Q: What does r²SCAN give for InAu$_6$ (R$\bar{3}$, No. 148)?
A: The reflectance at 589 nm is 71.29 %, the n(589 nm) is 0.993, the imaginary part of the refractive index at 589 nm is 3.141, the n(193 nm) is 1.673 and the imaginary part of the refractive index at 193 nm is 1.616.

Task: estimate the GGA-PBEsol result for HfNb2B4 (Immm).
Answer: reflectance at 589 nm 50.42 %, n(589 nm) 3.309, n(193 nm) 1.919 and imaginary part of the refractive index at 193 nm 1.923

Q: What does r²SCAN give for HfTi2Ir2PdZnIn2 (Amm2)?
A: The reflectance at 589 nm is 54.73 %, the n(589 nm) is 3.572, the imaginary part of the refractive index at 589 nm is 3.265, the n(193 nm) is 1.474 and the imaginary part of the refractive index at 193 nm is 2.262.

Q: What does GGA-PBEsol give for MgAs$_3$P (Pc, No. 7)?
A: The reflectance at 589 nm is 41.98 %, the n(589 nm) is 4.316, the imaginary part of the refractive index at 589 nm is 1.224, the n(193 nm) is 1.342 and the imaginary part of the refractive index at 193 nm is 2.542.

Q: What does optPBE-vdW give for CuAu-ordered copper indium diselenide?
A: The reflectance at 589 nm is 27.75 %, the n(589 nm) is 2.804, the imaginary part of the refractive index at 589 nm is 1.027, the n(193 nm) is 1.831 and the imaginary part of the refractive index at 193 nm is 2.058.
Experimentally, CuInSe2 (chalcopyrite, I-42d) has a refractive index of 2.8 (at 600 nm).

Task: estimate the optB88-vdW result for Mo$_5$Ta$_7$W$_4$ (P$\bar{4}$3m, No. 215).
Answer: reflectance at 589 nm 55.40 %, n(589 nm) 3.367, imaginary part of the refractive index at 589 nm 3.336 and imaginary part of the refractive index at 193 nm 3.072

Task: estimate the TPSS result for Ge at the O position in rutile tin dioxide (x_Ge = 25%).
Answer: reflectance at 589 nm 37.90 %, imaginary part of the refractive index at 589 nm 1.929, n(193 nm) 1.697 and imaginary part of the refractive index at 193 nm 1.173

Task: estimate the r²SCAN result for TlHg$_2$CsSe$_4$ (I222, No. 23) (remark: doubtful: two programs disagree under PBEsol).
Answer: reflectance at 589 nm 28.47 %, n(589 nm) 3.273 and imaginary part of the refractive index at 589 nm 0.211

Task: estimate the MGGAC result for Y3AlN (Pm-3m).
Answer: reflectance at 589 nm 50.84 %, n(589 nm) 3.028, imaginary part of the refractive index at 589 nm 2.901, n(193 nm) 1.558 and imaginary part of the refractive index at 193 nm 1.692

Q: What does GAM give for BiGaSn$_3$In$_3$ (Pmm2, No. 25)?
A: The reflectance at 589 nm is 88.80 %, the n(589 nm) is 1.387, the imaginary part of the refractive index at 589 nm is 6.620, the n(193 nm) is 0.145 and the imaginary part of the refractive index at 193 nm is 1.972.

Task: estimate the GGA-PBEsol result for ordered In$_{0.5}$Al$_{0.5}$Ag$_3$ (P4/mmm, No. 123).
Answer: reflectance at 589 nm 78.67 %, imaginary part of the refractive index at 589 nm 4.080 and imaginary part of the refractive index at 193 nm 1.583

Task: estimate the r²SCAN result for Mg at the Ti position in CoTiSi (P$\bar{6}$2m, No. 189) (x_Mg = 16.7%).
Answer: reflectance at 589 nm 55.39 %, n(589 nm) 3.387, imaginary part of the refractive index at 589 nm 3.335, n(193 nm) 1.938 and imaginary part of the refractive index at 193 nm 2.040

Task: estimate the GGA-PBEsol result for In5Sb3S3 (Pmm2).
Answer: reflectance at 589 nm 36.66 %, n(589 nm) 3.747, imaginary part of the refractive index at 589 nm 1.063, n(193 nm) 1.051 and imaginary part of the refractive index at 193 nm 1.808

Task: estimate the r²SCAN result for Ag$_2$Pt$_3$W (P4/mmm, No. 123).
Answer: reflectance at 589 nm 58.69 %, n(589 nm) 2.788, imaginary part of the refractive index at 589 nm 3.556, n(193 nm) 1.379 and imaginary part of the refractive index at 193 nm 1.794

Task: estimate the GGA-PBEsol result for AuPd$_3$W (Cm, No. 8).
Answer: reflectance at 589 nm 64.51 %, n(589 nm) 5.282, imaginary part of the refractive index at 589 nm 4.479, n(193 nm) 1.169 and imaginary part of the refractive index at 193 nm 1.837

Task: estimate the AK13 result for Co on a lattice site (site 1 of 2) in graphite (carbon) (P6$_3$/mmc, No. 194) (x_Co = 3.57%) (remark: doubtful).
Answer: reflectance at 589 nm 25.78 %, n(589 nm) 2.396, imaginary part of the refractive index at 589 nm 1.175, n(193 nm) 0.678 and imaginary part of the refractive index at 193 nm 0.958